First-principles data

At the PET-MAD-S 1.6 (machine-learned potential) level, cubic LiAg2Al (space group Fm-3m, cubic) shows an energy of formation of -0.22 eV/atom.